Simulation summary

[G₀W₀@r²SCAN (with r²SCAN's spin-orbit coupling added)] monoclinic ZnWO4 (zinc tungstate) [P2/c]: calculated energy difference between the lowest direct and fundamental quasiparticle gaps (G₀W₀ including spin–orbit coupling) = 0.00 eV
[G₀W₀@r²SCAN (with r²SCAN's spin-orbit coupling added)] monoclinic LiAlGeSiN4 [Pc]: calculated energy difference between the lowest direct and fundamental quasiparticle gaps (G₀W₀ including spin–orbit coupling) = 0.30 eV
[G₀W₀@r²SCAN (with r²SCAN's spin-orbit coupling added)] cubic zinc scandium selenide (ZnSc2Se4) [Fd-3m]: calculated energy difference between the lowest direct and fundamental quasiparticle gaps (G₀W₀ including spin–orbit coupling) = 0.00 eV
[G₀W₀@r²SCAN (with r²SCAN's spin-orbit coupling added)] cubic silver niobium telluride (Ag3NbTe4) [P-43m]: calculated energy difference between the lowest direct and fundamental quasiparticle gaps (G₀W₀ including spin–orbit coupling) = 0.45 eV
[G₀W₀@r²SCAN (with r²SCAN's spin-orbit coupling added)] Ac2AsN [P21/m]: calculated energy difference between the lowest direct and fundamental quasiparticle gaps (G₀W₀ including spin–orbit coupling) = 0.00 eV
[G₀W₀@r²SCAN (with r²SCAN's spin-orbit coupling added)] alpha-zinc pyrovanadate [C2/c]: calculated energy difference between the lowest direct and fundamental quasiparticle gaps (G₀W₀ including spin–orbit coupling) = 0.11 eV
[G₀W₀@r²SCAN (with r²SCAN's spin-orbit coupling added)] ilmenite-type zinc metagermanate [R-3]: calculated energy difference between the lowest direct and fundamental quasiparticle gaps (G₀W₀ including spin–orbit coupling) = 0.22 eV
[G₀W₀@r²SCAN (with r²SCAN's spin-orbit coupling added)] monoclinic bismuth indium oxide (BiInO4) [P2/c]: calculated energy difference between the lowest direct and fundamental quasiparticle gaps (G₀W₀ including spin–orbit coupling) = 0.00 eV
[G₀W₀@r²SCAN (with r²SCAN's spin-orbit coupling added)] CuPt-type InGaP2: calculated energy difference between the lowest direct and fundamental quasiparticle gaps (G₀W₀ including spin–orbit coupling) = 0.00 eV